Calculated properties

Crystal  Symmetry  Case  Theory  Result
Ga4ZnCdO8  F-43m  -3.6% biaxial strain in the (110) plane, other dimensions held  GFN1-xTB (tight binding)  energy relative to the unstrained cell 20.70 meV/atom; mean in-plane stress, positive in tension -8.371 GPa
Co2IrTi  P4/mmm  +0.5% biaxial strain in the (110) plane  MACE-MPA-0 (machine-learned potential)  energy relative to the unstrained cell 0.734 meV/atom; mean in-plane stress, positive in tension 1.824 GPa
SnZrSe4  -  ultrathin sheet, +1.5% biaxial strain in its plane  revPBE  energy relative to the unstrained cell 3.984 meV/atom; mean in-plane stress, positive in tension 0.953 N/m
PtBaP  P213  +3% uniaxial strain along [111], other dimensions held  PET-OMAD-S (machine-learned potential)  energy relative to the unstrained cell 8.129 meV/atom; uniaxial stress, positive in tension 3.546 GPa